First-principles data

According to optB86b-vdW on r2SCAN geometries, vacancy-mediated iron diffusion in titanium monocarbide [Fm3̄m] (on the Ti sublattice, in a pair with one Ti vacancy) has a Fe magnetic moment at the saddle point of 1.10 μB.